Computed values

Task: estimate the hybrid DFT (HSE06) result for MgZn3SeSTe2 [C2].
Answer: energy of mixing from MgZn3Se2Te2 and MgZn3S2Te2 in the Pmm2 structure 0.781 meV/atom